MgHgS2 (#115) (under biaxial strain of -2% in the (001) plane) was studied in LDA, where its E_strain equals 2.909 meV atom⁻¹ and its ⟨σ∥⟩ (tension positive) equals -1.013 GPa.

Within MEAM (force field), palladium (under biaxial strain of -1% in the (001) plane) is found to have an E_strain of 1.430 meV atom⁻¹ and a ⟨σ∥⟩ (tension positive) of -1.605 GPa.

GaBAs2 (R3m) (-0.75% biaxial strain in the (0001) plane) was studied in PBE+D4, where its E_strain equals 1.453 meV atom⁻¹ and its ⟨σ∥⟩ (tension positive) equals -1.602 GPa.

Within PBEsol, galena (PbS) (Fm-3m) (-1.5% biaxial strain in the (111) plane) is found to have an E_strain of 3.125 meV atom⁻¹ and a ⟨σ∥⟩ (tension positive) of -1.278 GPa.